DFT results

formula  system  theory  N Bader charge q (ground state) [e]  Bader charge difference Δq of N (defective minus pristine crystal) [e]
beta-Si3N4  nitrogen-site oxygen, charge +1, on the N site with 3 Si at 1.73 Å, atom: N with 3 Si at 1.71 to 1.75 Å, 2.8 Å from the defect  DFT (r2SCAN)  -2.31  0.00